DFT results

B1 cadmium(II) oxide (biaxial ε_∥ = +0.8%, (001) plane) was studied in LAK, where its strain energy equals 0.767 meV atom⁻¹ and its mean in-plane stress σ_∥ (positive = tensile) equals 1.408 GPa.
Within DFT-LDA, zinc-blende Si0.5Ge0.5 in F-43m is found to have a V/N of 21.1 Å³/atom.